Simulation summary

When tetragonal VAuAg2S4 in I-42m, #121 is calculated with r2SCAN, the density of electronic states g(E) within roughly 0.2 eV on either side of the Fermi level is 0.122 states/eV per atom.

We ran r2SCAN on the (010) surface of MgRhSi2 in Cmcm (17.9 Å film) and found that its density of electronic states g(E) within roughly 0.2 eV on either side of the Fermi level is 0.226 states/eV per atom.